Computed values

formula & symmetry & system & functional & remark & result \\
\hline
MgSe$_4$Zn$_3$ & P$\bar{4}$3m, No. 215 & Li$_\text{Zn}$ center, ordered alloy & r²SCAN with HSE06 band edges & a further charge may be stable; this method missed its lab check & most positive stable charge state 0.00 e; lowest thermodynamically stable charge state -1 e \\
4H-CSi & P6$_3$mc, No. 186 & Al$_\text{Si}$–Al$_\text{Si}$, 4H polytype, charge -1, spin 1/2, on the hexagonal site of Si and the hexagonal site of Si, about Cs symmetry, nucleus: C with 4 Si at 1.87 to 1.89 Å, 2.99 Å from the atom with the most spin, mean of 2 alike & DD-PBE0 on HSE06 geometries & - & ¹³C isotropic hyperfine parameter a$_{iso}$ 1.36 MHz; dipolar ¹³C hyperfine coupling constant T (A∥ = a$_{iso}$ + 2T) 2.56 MHz; net unpaired spin inside the atomic Voronoi polyhedron 0.021 electrons \\
reaction Al(CH3CH(CH2)CH3)2(N(CH3)2)* → Al(CH3CH(CH2)CH3)(N(CH3)2)* + CH3CH(CH2)CH3* on Al-terminated D023-ZrAl3(110) & - & - & rev-vdW-DF2 & this method missed its lab check; no saddle was found on the path & barrier along the proposed path, relative to the adsorbed reactant 0.12 eV; E$_{max}$ of the proposed path vs. gas-phase reactant -1.92 eV \\
Ni$_{36}$Al$_{54}$O$_{10}$ in the amorphous state & - & quenched from the liquid, stationary atoms & LDA + Kubo-Greenwood on PBEsol geometries & the same calculation in r2SCAN missed its lab check on glasses; its elements have begun to separate, so it may depend on the cell's size; a learned potential made the glass & residual electrical resistivity 156 micro-ohm cm \\
polar orthorhombic (Pca21) HfO$_2$ with Si on 6.25% of the cation sites and Sn on 6.25% of the cation sites & - & all stresses relaxed to zero, one SQS model Hf$_{28}$Si$_2$Sn$_2$O$_{64}$, homogeneous (not domain-wall) switching with polar and spacer layers swapped & GGA-PBEsol & the same calculation in r2SCAN+rVV10 missed its lab check; the polar phase is strongly distorted; real films switch at far lower fields & intrinsic coercive field from the maximum slope of the switching path, forward 6.8 MV/cm; E$_c$ (intrinsic, max. path slope, backward) 6.6 MV/cm \\
MFM capacitor at V = 0 (film: Pca21 Hf$_{0.5}$Zr$_{0.5}$O$_2$ (111), both electrodes: Ru (0001)) & - & 6 cation planes thick, ordered alloy, hcp Ru strained to fit the film, abrupt single-domain model, polarization counted from cubic fluorite, with In in place of all the outermost cations and 1/2 O removed for each outermost cation at its top interface, polarized toward the top interface & LDA on r²SCAN+rVV10 geometries & not checked against measurements & normal component of the electric field within the film (negative if directed against the polarisation) 6.5 MV/cm \\
the reactant complex of the gas-phase protolysis Ga(NH2)F2 + NH3 → Ga(NH2)2F + HF & - & singlet & PBE0-D3(BJ)//ωB97X-D3(BJ) & not checked against measurements & H − H(separated reactants) at 298 K -119.6 kJ mol⁻¹ \\
SZn & F$\bar{4}$3m, No. 216 & under uniaxial tension along [100], all other stress components relaxed & r²SCAN & past the first instability in r2SCAN & minimum phonon frequency over q-points commensurate with a small supercell at a tensile strain of 32.5% (excluding acoustic modes at Γ, imaginary given as negative) -2.54 THz; minimum phonon frequency over q-points commensurate with a small supercell at a tensile strain of 35% (excluding acoustic modes at Γ, imaginary given as negative) -4.07 THz; minimum phonon frequency over q-points commensurate with a small supercell at a tensile strain of 37.5% (excluding acoustic modes at Γ, imaginary given as negative) -5.17 THz; minimum phonon frequency over q-points commensurate with a small supercell at a tensile strain of 40% (excluding acoustic modes at Γ, imaginary given as negative) -6.09 THz; minimum phonon frequency over q-points commensurate with a small supercell at a tensile strain of 45% (excluding acoustic modes at Γ, imaginary given as negative) -7.59 THz \\